Simulation summary

Crystal & Case & Functional & Remark & Result \\
\hline
α-PbO$_2$-type (TiO$_2$)_8 cell with Be occupying 1 and Sb occupying 2 of the Ti positions & space group P1, fully optimized lattice, most stable atomic arrangement found & r2SCAN+rVV10 & not checked against measurements; the α-PbO2-type cell is partly reconstructed; the α-PbO2-type cell's phonons weren't tested & mean bond length of Sb 1.980 Å; effective coordination number of Sb 6; mean bond length of Ti 1.927 Å; effective coordination number of Ti 5.2; mean bond length of Be 1.656 Å; effective coordination number of Be 3.6 \\
bare a-InGaZnO$_4$ & N atom (bonded to 2 C and Zr, and to Zn of the surface) of intact adsorbed ZrCp(NMe2)3, coverage = 0.86/nm2 & r2SCAN ΔSCF on r2SCAN+rVV10 geometries & its lab check passed, but had no case like this; one small patch, and a learned potential made the glass; at best metastable, as a reacted form is lower & core-level N 1s binding energy (from the vacuum level of the adsorbate-free surface, calibrated to one measured line) 404.22 eV \\
gas-phase EI fragmentation MoClBr$_3$ + e⁻ → [MoClBr$_2$]⁺ + Br + 2e⁻ & - & r2SCAN-D4//ωB97X-D3(BJ) & not checked against measurements & thermochemical threshold energy at 0 K 11.65 eV \\
amorphous indium-zinc oxide (1:1 In:Zn) & O atom (bonded to 3 Zn; to 1 In and 3 Zn without the defect; 3.03 Å from the defect) at an O vacancy (charge 0; the missing O was bonded to 3 In and 1 Zn; nearest metals Zn at 1.8 Å, In at 2.0 Å, In at 2.5 Å, In at 2.7 Å and Zn at 2.8 Å) & LAK on r2SCAN geometries & such values missed their lab check; a learned potential made the glass & quadrupole coupling C_Q of ¹⁷O 2.25 MHz \\